First-principles data

Q: What does PBEsol give for NbCoGa2 [P4/mmm] (-1% uniaxial deformation along [100])?
A: The magnetization M is 0.07 Bohr magnetons per atom.

Task: estimate the DD-r2SCANH result for In2O3 [Pbcn].
Answer: computed band-gap energy 3.31 eV
When In2O3 (cubic, Ia-3) is measured, the band gap is 2.8 eV (direct).

Q: What does PBEsol+D3(BJ) give for MgHgO2 [R-3m] (remark: without LO-TO splitting)?
A: The highest Γ-point phonon frequency is 671 cm-1.

Task: estimate the r²SCAN result for Li2AuSi [F-43m] (constrained to the Li2AuGe lattice).
Answer: mean NN distance 2.675 Å and Si-site bond length averaged over the 8 nearest neighbours 2.675 Å

Q: What does HISS give for Ca2LuWO6 [C2/m]?
A: The average DOS within approximately ±0.2 eV of the Fermi level is 0.252 states/eV per atom.

Task: estimate the HSE06 result for YAgS2 [P2/m].
Answer: computed minimum direct energy gap 3.017 eV

Task: estimate the PBEsol result for InGa4P3As2 [R3m] (+1% uniaxial strain along [11-20]).
Answer: computed minimum direct energy gap 0.646 eV

Task: estimate the WC result for MgCd5S4Se2 [Cm].
Answer: directionally averaged hole effective mass (harmonic mean) 0.358 m_0